Calculated properties

## HfO2(-111) (monoclinic, hydroxylated, 2.3 terminal OH nm⁻² + 2.3 bridging OH nm⁻²), Cl atom (bonded to W) of intact adsorbed WCl6, coverage 0.76 × 10¹⁴ cm⁻²
r2SCAN+rVV10 results
remark: at best metastable, as a reacted form is lower; a bond of the surface opens
internuclear distance of the chlorine-tungsten bond: 2.34 angstrom
Δz above the uppermost heavy atom of the adsorbate-free surface: 3.2 angstrom

## clean α-Al2O3(0001) slab, Cl atom (in Cl5W; bonded to W; one of 3 alike) of reacted WCl6 (split into Cl5OW (with O from the slab, on Al) and Cl (on Al)), coverage 0.73 × 10¹⁴ cm⁻²
r2SCAN+rVV10 results
remark: other products may be lower
internuclear distance of the chlorine-tungsten bond: 2.27 angstrom
Δz above the uppermost heavy atom of the adsorbate-free surface: 1.9 angstrom